Simulation summary

tetragonal MnMoO4 [No. 82] was studied in r2SCAN+U+rVV10, where its electron density of states mass equals 4.2 m_e, its effective density of conduction states at 300 K equals 2.2e+20 per cm³, its distance to the next conduction band of its spin equals 0.00 eV, its hole mass equals 4.1 m_e, its hole density of states mass equals 4.8 m_e and its effective density of valence states at 300 K equals 2.7e+20 per cm³.
Within r2SCAN, La2Mg4NiCu [Amm2] (remark: metallic, and in good metals electrons carry most of the heat) is found to have an electronic thermal conductivity by Wiedemann Franz at 300 K of 17 W/(m K), a bulk over shear modulus of 1.89, a longitudinal sound speed of 4.37 km/s, a transverse sound speed of 2.43 km/s, a mean sound speed of 2.71 km/s, a Debye temperature of 284 K and a minimum lattice thermal conductivity of 0.64 W/(m K).
Within r2SCAN, cubic Ra2EuTeO6 [No. 225] is found to have a wavelength (dip in reflectance) of 400 nm and a reflectance (dip in reflectance) of 10 %.
Within r2SCAN+rVV10, rhombohedral CeEuP2 [No. 166] is found to have a permittivity at 633 nm (ε1) of 8.2 and a permittivity at 633 nm (ε2) of 15.
YAg5Ga7 [Imm2] was studied in r2SCAN, where its unscreened plasma energy of free electrons equals 4.64 eV, its least unscreened plasma energy over polarisations equals 4.57 eV, its lowest plasmon equals 12.92 eV, its plasmonic quality −ε1/ε2 at 633 nm equals 0.59, its sunlight absorbed by an opaque piece equals 29 % and its daylight through a 10 nm film equals 17 %.
Within r2SCAN+rVV10, monoclinic Ba6Rh2PBr3 [No. 12] is found to have a mean Bader charge (Ba) of 1.26 e, a mean Bader charge (Rh) of -1.59 e, a mean Bader charge (P) of -1.82 e and a mean Bader charge (Br) of -0.85 e.
orthorhombic La3Ga3Si2 [No. 63] was studied in r2SCAN, where its plasma frequency equals 2.38 eV, its rms Fermi velocity equals 2.95 ×10⁵ m/s, its resistivity times mean free path equals 28.3 ×10⁻¹⁶ Ω m², its lowest plasma frequency equals 2.30 eV, its highest plasma frequency equals 2.51 eV and its resistivity times mean free path along best axis equals 25.9 ×10⁻¹⁶ Ω m².
triclinic C6H9Br2IN2 [No. 2] was studied in r2SCAN+rVV10, where its electrons per atom (filled shells, I 5p) equals 4.8, its band centre from the valence band top (filled shells, I 5p) equals -1.53 eV, its electrons per atom (filled shells, Br 4p) equals 5.4 and its band centre from the valence band top (filled shells, Br 4p) equals -1.57 eV.
Within r2SCAN+U, monoclinic Na2FeAtO6 [No. 14] is found to have a volume of 11.7 Å³/atom.
Ca5MgGa6 [Immm] was studied in r2SCAN, where its unscreened plasma energy of free electrons equals 3.82 eV, its least unscreened plasma energy over polarisations equals 3.01 eV, its lowest plasmon equals 12.18 eV, its plasmonic quality −ε1/ε2 at 633 nm equals 0.86, its sunlight absorbed by an opaque piece equals 31 % and its daylight through a 10 nm film equals 33 %.
Sn-119 Mossbauer data on trigonal Ti2Rh3Sn [No. 164] was studied in r2SCAN, where its isomer shift against CaSnO3 or SnO2 (Sn) equals 1.30 mm/s, its quadrupole splitting (Sn) equals 0.38 mm/s, its field gradient Vzz (Sn) equals -4.62 ×10²¹ V/m² and its field gradient's asymmetry (Sn) equals 0.00.
V3SCl7 [Cm] was studied in r2SCAN+U+rVV10, where its hole density of states mass equals 8.1 m_e, its effective density of valence states at 300 K equals 5.8e+20 per cm³ and its distance to the next valence band of its spin equals 0.04 eV.
Within r2SCAN+U, monoclinic FeInAlF6 [No. 5] is found to have a Curie Weiss temperature of -0.16 K.
Within r2SCAN, orthorhombic TaAlGe [No. 43] is found to have a plasma frequency of 4.37 eV, a rms Fermi velocity of 6.42 ×10⁵ m/s, a resistivity times mean free path of 17.7 ×10⁻¹⁶ Ω m², a lowest plasma frequency of 4.31 eV, a highest plasma frequency of 4.40 eV and a resistivity times mean free path along best axis of 16.9 ×10⁻¹⁶ Ω m².
rhombohedral Mg2CdPuO6 [No. 146] was studied in r2SCAN, where its energy of formation equals -2.47 eV/atom.
Within r2SCAN, tetragonal Sr2Ag2TeSF2 [No. 99] is found to have a mean electron mass of 0.35 m_e.